At the DFT-LDA level, the (110) surface of PuTe (space group Fm-3m) (6.5 Å film) shows a WF of 3.25 eV.